{"formula": "cyclo-C(CHCH2)CH(O)CHCHCHCH adsorbed on Ru(10-15)", "xc": "rev-vdW-DF2", "shortest C-Ru distance (adsorbate C, surface Ru) [angstrom]": 2.13, "shortest O-Ru distance (adsorbate O, surface Ru) [angstrom]": 2.03, "r_max(C–C), adsorbate-internal bonds [angstrom]": 1.54, "d(C–O) in the adsorbate [angstrom]": 1.42}